Calculated properties

formula & space group & case & theory & work function [eV] \\
\hline
tetragonal La$_{2}$O (110) & No. 123 & 7.7 Å film & BEEF-vdW & 2.74 \\